Computed values

Calculations on CuGaZr4 (P4/mcc) with LDA (remark: doubtful: it includes the strain energy of another functional's geometry) yield a formation energy of -0.29 eV per atom.
With PET-OMAD-S (machine-learned potential), we obtain for HgLiTe2Tl (C2/m) a formation energy of -0.42 eV per atom.
With r2SCAN+rVV10, we obtain for Ge3NiPt2Ti2Zr (Cm) a formation energy of -0.91 eV per atom.
With MACE-MPA-0 (machine-learned potential), we obtain for FeTaTi2 (Ama2) (remark: doubtful: it relaxed to a cell whose proportions differ from the given one's by over 8%) a formation energy of -0.07 eV per atom.
With BEEF-vdW, we obtain for ZrNiBi (Cmcm) (remark: doubtful: it includes the strain energy of another functional's geometry) a formation energy of -0.37 eV per atom.
Calculations on Sr3Hf2O7 (Ccce) with GGA-PBEsol yield a formation energy of -3.31 eV per atom.
With HSE, we obtain for As2SSe3Sr (P1) a formation energy of -0.70 eV per atom.
Calculations on MgRhNiIn (F-43m) with HSE (remark: doubtful: it includes the strain energy of another functional's geometry) yield a formation energy of -0.49 eV per atom.